Q: What does TASK give for interstitial O near the GeO$_{2}$/Ge(001) interface (depth 1.2 Å in Ge (interface 1), bonded to 2 Ge in charge state 0 and to 2 Ge in charge state -2) (remark: one site in one model; a metastable level in HSE06; its rebonding leaves an atom further out short of a bond; not converged with the cell's size; its depth differs with its charge; the same calculation in HSE06 missed its lab check)?
A: The transition level above valence band of Ge (-1/-2) is 0.48 eV.